methyl-terminated amorphous SiO2 with residual OH (2.8 Si-CH3 and 1.4 OH per nm²), a model of SiOCH, reaction O-H* + Ru(EtCp)(dmpd) → O-Ru(dmpd)* + EtCpH (Ru(EtCp)(dmpd) = (2,4-dimethylpentadienyl)(ethylcyclopentadienyl)ruthenium), lateral cell area 1.45 nm², under 10 Pa of gas by transition-state theory on r2SCAN+rVV10 (remark: this method missed its lab check on sticking probabilities; one patch of a glass that a learned potential made; the slab may have a lower form; with estimated vibrations) => lg(A/s⁻¹) for the forward reaction of the adsorbed reactant, T = 250 °C 13.0, log10 of the surface reaction rate constant relative to the adsorbed state, k in s⁻¹, T = 250 °C -4.2